Formula & Symmetry & System & Functional & Remark & Surface energy [J/m2] & experiment \\
\hline
In2GaP2As & Cm & (010) face, 10.2-Å-thick slab & HSE03 & doubtful: it includes the strain energy of another functional's geometry & 0.6 & - \\
cubic tantalum(IV) carbide & - & (001) face, 11.1-Å-thick slab & PET-OMAD-S (machine-learned potential) & - & 1.6 & TaC (phase not stated): mean surface energy = 1.29 J/m² (1373 K) \\